Calculations on the point defect F$_\text{O}$ in monoclinic hafnia (on the O site with 3 Hf neighbours at a mean 2.08 Å, net spin 0 μB at charge +1 and 1 μB at charge 0) with HISS (remark: from an extrapolated curve; such values missed their lab check) yield a lattice relaxation energy in charge state 0, starting from the relaxed structure of charge state +1 of 0.89 eV and a Huang–Rhys factor in charge state 0, starting from the geometry of charge state +1 of 23.